Calculated properties

crystal & symmetry & system & functional & remark & result \\
\hline
wurtzite BeO & - & nitrogen-on-oxygen substitution (NO) & DFT-r2SCAN & - & Bader charge on N for defect charge state q = +4 0.06 e; Bader charge on N for defect charge state q = +3 -0.21 e; Bader charge on N for defect charge state q = +2 -0.76 e; Bader charge on N for defect charge state q = +1 -1.13 e; Bader charge on N for defect charge state q = 0 -1.81 e; Bader charge on N for defect charge state q = -1 -2.50 e \\
Ti$_{2}$AlC & P6$_{3}$/mmc, #194 & silicon-on-titanium substitution (SiTi) & optB86b-vdW on r2SCAN geometries & not checked against measurements & E$_{sol}$(Si), μ_Si = E$_{bulk}$(Si), μ_Ti = E$_{bulk}$(Ti) 2.75 eV \\
hexagonal La$_{2}$O$_{3}$ & P$\bar{3}$m1, #164 & ruthenium at an interstitial site (Ru$_\text{i}$) & DFT-HSE06 & - & r$_{min}$(Ru–O), charge state q = +5 1.96 Å; r$_{min}$(Ru–O), charge state q = +4 1.95 Å; r$_{min}$(Ru–O), charge state q = +3 2.12 Å; r$_{min}$(Ru–O), charge state q = +2 2.18 Å; r$_{min}$(Ru–O), charge state q = +1 2.20 Å; r$_{min}$(Ru–O), charge state q = 0 2.10 Å \\
CH3CHCHC adsorbed on Al/Rh-terminated RhAl(110) & - & - & rev-vdW-DF2 & this method missed its lab check & formation energy relative to CH$_{4}$(g) and H$_{2}$(g) 4.22 eV \\
amorphous In-Zn oxide (In:Zn = 1:1) & - & In atom (neighbours O at 2.10, 2.16, 2.17, 2.20 and 2.21 Å; nearest metal Zn at 3.05 Å; 2.19 Å from the defect) at an O vacancy (charge +1; the missing O was bonded to 3 In; nearest metals In at 2.2 Å, In at 2.2 Å, In at 2.4 Å, Zn at 3.2 Å and Zn at 3.4 Å) & LAK on r2SCAN geometries & not checked against measurements; a learned potential made the glass; it may ionize in a larger cell; the isotropic part lacks core polarization; this form is never the stable one in HSE06 & ¹¹⁵In isotropic hyperfine coupling constant 920 MHz; smallest-magnitude principal value of the ¹¹⁵In hyperfine tensor 884 MHz; intermediate-magnitude principal value of the ¹¹⁵In hyperfine tensor 885 MHz; strongest principal hyperfine coupling to the indium-115 nucleus 990 MHz \\
hydroxyl-terminated α-Al$_{2}$O$_{3}$(0001) at a bridging OH coverage of 15.3 nm⁻² & - & surface O atom (bonded to H and 2 Al, and to Hf of the adsorbate; donating 2 H bonds to O; level with the adsorbate-free surface's top heavy atom) beside the adsorbed product of the step O-H* + O-Hf(OH)3* → (O)2Hf(OH)2* + H2O (earlier: HfCl4 binds at O-H and loses Cl as HCl, then H2O replaces the grafted group's Cl with OH, releasing HCl (three times)), at a coverage of 0.73/nm² & r2SCAN on r2SCAN+rVV10 geometries & the product may have lower forms & ground-state Bader charge of O -1.51 e; final-state partial charge on O from Bader analysis, including the charge of the core hole -0.96 e \\
the gas-phase dissociative electron attachment e⁻ + Zn(OiPr)2 → Zn(OiPr)⁻ + OiPr & - & - & PBE0-D3(BJ)//ωB97X-D3(BJ) & not checked against measurements & thermochemical reaction threshold ΔE(0 K) 1.84 eV \\
Rh growth on Rh(111) by thermal ALD with alternating Rh(cod)(acac) and HCHO exposures & - & doses: 10 Pa for 2 s then 100 Pa for 10 s, with 5 s purges, acac: acetylacetonate, cod: 1,5-cyclooctadiene & a mean-field microkinetic model on optB88-vdW//rev-vdW-DF2 (worse than guessing on published processes) & this model missed its lab check; the model has no sink for the precursor's carbon, so any that stays limits growth; no growth of Rh, with solid C favoured; that may be false, as this functional puts deposition too far uphill; not yet steady & net number of Rh atoms deposited per unit area per cycle at 100 °C 0.00 atoms/nm² \\
aqueous Si-O scission with the HF/H$_{3}$O⁺ pair as the etchant (SiF$_{3}$-OSi(OSiH$_{3}$)$_{3}$ cluster for SiO$_{2}$) & - & associative mechanism, not the lowest pathway located, 3 additional explicit waters, preformed etchant complex at 1 mol/L & PBE0-D3(BJ)/SMD//B3LYP-D4 & this method missed its lab check & overall free-energy barrier ΔG‡ (25 °C, largest climb from the reactants or any earlier minimum) 52.4 kJ mol⁻¹ \\
polar orthorhombic Hf$_{0.5}$Zr$_{0.5}$O$_{2}$ whose cation sites are 3.12% La and 3.12% Ga, with 1.56% of the O sites vacant to compensate & - & zero external stress, one Hf$_{15}$Zr$_{15}$LaGaO$_{63}$ SQS supercell, one domain, index 1 for the long axis and 3 for the polar axis, pointing along P relative to fluorite & DFT (LDA) & not checked against measurements & elastic constant C$_{44}$ 88 GPa; elastic constant C$_{55}$ 89 GPa; elastic constant C$_{66}$ 121 GPa \\
Mg-doped tetragonal (P42/nmc) HfO$_{2}$ with Mg on 6.25% of cation sites and compensating vacancies on 3.12% of O sites & - & no applied stress, one SQS realization with cell contents Hf$_{30}$Mg$_{2}$O$_{62}$ & DFT-PBEsol & not checked against measurements; the tetragonal cell is distorted, and is tetragonal only on average & shortest cell edge in the pseudocubic setting 5.060 Å; intermediate pseudocubic lattice constant 5.060 Å; longest pseudocubic lattice constant 5.131 Å \\
individual Na atom on a free-standing 1H-MoS$_{2}$ membrane with a hole of one Mo atom and the six S atoms bonded to it & - & - & RPBE on r2SCAN+rVV10 geometries & the same calculation in r2SCAN+rVV10 missed its lab check; the empty opening is metastable & depth of the deepest binding site below the free-atom energy (positive if bound) 2.71 eV; energy at the penetration transition state, referenced to the free atom -2.16 eV; energy at the most stable site relative to an adatom on the pristine sheet -1.84 eV; E$_{TS}$ for penetration vs. adatom on the pristine sheet -1.29 eV \\
bare (110)-oriented molybdenum surface & - & Cl atom (bonded to 3 Mo of the surface; one of 3 alike) of reacted PCl3 (split into P (on Mo) and 3 × Cl (on Mo)), at a coverage of 0.89/nm² & r2SCAN+rVV10 & other products may be lower & min. Cl-Mo bond length (to surface) 2.46 Å; maximum bond length r$_{max}$(Cl–Mo_surf) 2.62 Å; height relative to the topmost heavy atom of the surface before adsorption 2.0 Å \\
clean amorphous InGaZnO$_{4}$ surface & - & surface Zn atom (bonded to 3 O, and to I of the adsorbate; 0.9 Å below the adsorbate-free surface's top heavy atom; one of 3 alike) beside reacted SiH2I2 (split into H2ISi (on O) and I (on Zn)), at a coverage of 0.86/nm² & PBEsol ΔSCF on r2SCAN+rVV10 geometries & its lab check passed, but had no case like this; one small patch, and a learned potential made the glass; other products may be lower & Zn 2p3/2 core-level shift with respect to the substrate line 0.82 eV \\
a-InGaO (In:Ga = 1:1) & - & O atom (neighbours Ga at 1.84 Å (which has 4 O), In at 2.06 Å (4 O), In at 2.27 Å (6 O); H at 2.05 Å; 2.05 Å from the defect) at interstitial H (charge 0; as H on metal; nearest metals In at 1.9 Å, Ga at 2.3 Å, In at 2.5 Å, Ga at 2.9 Å and In at 3.1 Å) & HSE06 on r2SCAN geometries & a learned potential made the glass; the structure isn't a minimum in HSE06; this form is never the stable one in HSE06 & A$_{iso}$(¹⁷O) -29.7 MHz; principal ¹⁷O hyperfine coupling constant of smallest magnitude -4.7 MHz; intermediate-magnitude ¹⁷O A-tensor principal component -5.6 MHz; principal ¹⁷O hyperfine coupling constant of largest magnitude -78.9 MHz \\
OH⁻-induced Si–N bond scission at the SiF$_{2}$-NH unit of the silicon nitride model ring SiF$_{2}$NH(SiH$_{2}$NH)$_{2}$ in water & - & 3 additional explicit water molecules, 1 M etchant, associative mechanism & PBE0-D3(BJ)/SMD//B3LYP-D4 & this method missed its lab check; the change with temperature is unreliable; ωB97M-V's Si-N barriers are far below those from measured etch rates & lg(k/s⁻¹) per bond from Eyring theory at 80 °C and c(etchant) = 1 mol/L 2.5 \\